First-principles data

Within PBE+U, Na2CoRe2O8 (P-1) is found to have a maximum site-projected spin moment of 2.520 Bohr magnetons.
Within PBEsol, SrV2P4O14 (P-1) (+0.75% uniaxial strain along [010]) is found to have a maximum site-projected spin moment of 1.870 Bohr magnetons, a strain energy per atom of 0.204 meV per atom and a uniaxial stress (+ tensile, − compressive) of 0.787 GPa.
Within PBE, VNi4As2 (P4_2/mnm) is found to have a maximum site-projected spin moment of 1.880 Bohr magnetons.
Within PBE+U, CsRb3MnO4 (P-1) is found to have a maximum site-projected spin moment of 2.960 Bohr magnetons.
Li3TlCr2F12 (P-3) was studied in PBE+U, where its maximum site-projected spin moment equals 2.910 Bohr magnetons.
Within r2SCAN, Li6V7O14 (P-1) is found to have a maximum site-projected spin moment of 1.770 Bohr magnetons.
Within r2SCAN, FeMn2O4 (Imm2) is found to have a maximum site-projected spin moment of 4.470 Bohr magnetons.
hercynite (FeAl2O4) (+0.75% biaxial strain in the (001) plane) was studied in PBEsol, where its maximum site-projected spin moment equals 3.454 Bohr magnetons, its strain energy per atom equals 0.678 meV per atom and its avg. in-plane stress (+ = tension) equals 1.711 GPa.
CrPtS4 (P2/m) (+1% biaxial strain in the (100) plane) was studied in HSE06, where its maximum site-projected spin moment equals 2.801 Bohr magnetons.
Within PBE+U, K2Mn2O3 (P2_1/c) is found to have a maximum site-projected spin moment of 4.500 Bohr magnetons.
Within PBE, Ni3Ge5As6 (I-43m) is found to have a maximum site-projected spin moment of 0.000 Bohr magnetons.
Within r2SCAN, AgCuCr2O4 (C2/m) (+6.75% shear strain between [100] and [010]) is found to have a maximum site-projected spin moment of 2.868 Bohr magnetons.
CrMnP2S6 (C2) (+1% biaxial strain in the (001) plane) was studied in LDA, where its maximum site-projected spin moment equals 3.775 Bohr magnetons.
Within r2SCAN+D3(BJ), NaEuGa6 (P4/mmm) is found to have a maximum site-projected spin moment of 6.408 Bohr magnetons.
CoCu (C2/m) was studied in PBE, where its maximum site-projected spin moment equals 1.596 Bohr magnetons.
Experiment gives CoCl2 (R-3m) an ordered moment of 3 μB (rhombohedral, for Co, neutron diffraction). Within r2SCAN, CdCl2-type CoCl2 (R-3m) is found to have a maximum site-projected spin moment of 2.554 Bohr magnetons.